DFT results

At the r²SCAN+D3(BJ) level, BaSrSn$_2$O$_4$ (space group Pmm2) shows a calculated bandgap of 1.35 eV. At the DFT (PBEsol) level, a (11$\bar{2}$0) slab of WCr$_3$Al$_2$C$_2$ (space group P3m1) (4.3 Å film) shows a mean NN distance of 2.074 angstrom, a slab thickness between the outermost nuclei of 3.111 angstrom and a smallest interatomic separation of 1.846 angstrom. According to DFT (PBEsol), a (100) slab of NbPtPd$_4$ (space group Cmmm) (3.9 Å film) has a density of states within about 0.2 eV of the Fermi energy of 1.017 states/eV per atom. At the hybrid DFT (HSE06) level, a (11$\bar{2}$0) slab of KRuTeO$_6$ (space group P312) (5.2 Å film) (remark: not the ground state) shows a mean NN distance of 1.890 angstrom, a slab thickness between the outermost nuclei of 4.363 angstrom and a smallest interatomic separation of 1.676 angstrom. According to WC, the (110) surface of Ni2CuAl (space group Pmmm) (6.2 Å film) (remark: doubtful: it includes the strain energy of another functional's geometry) has a surface energy per unit area of 1.86 J/m^2. At the PET-MAD-S 1.6 (machine-learned potential) level, Mg substituting for Ag in Au6Ag2Zn3 (space group C2/m) (1 in 6) shows an energy of substitution of -1.22 eV. At the vdW-DF3-opt1 level, the (010) surface of Nb8Ir (space group Fmmm) (9.7 Å film) shows a density of states within about 0.2 eV of the Fermi energy of 1.066 states/eV per atom. At the hybrid DFT (HSE06) level, a neutral Ca-on-La antisite in BaCa$_2$LaAg$_4$ (space group R$\bar{3}$m) (32-atom cell) shows a density of states within about 0.4 eV of the Fermi energy of 0.594 states/eV per atom. According to EV93, a (100) slab of Cd$_3$Zn$_3$S$_4$Se$_2$ (space group C2) (18.1 Å film) has a calculated minimum direct band gap of 2.097 eV. At the rVV10 level, PtSe$_4$ (space group P2$_1$/c) (remark: without LO-TO splitting) shows a highest Γ-point phonon frequency of 224 1/cm. At the DFT-LDA level, N replacing C (next to 3 Si) in SnSi$_6$C$_7$ (space group R3) (14.3% N) shows a calculated largest gap near E$_F$ of 1.585 eV and a calculated energy separation between the highest filled and lowest empty states of 0.000 eV. At the DFT (PBEsol) level, a (010) slab of Nb$_5$Ru$_6$Pd (space group Immm) (10.1 Å film) shows a density of states within about 0.2 eV of the Fermi energy of 0.753 states/eV per atom.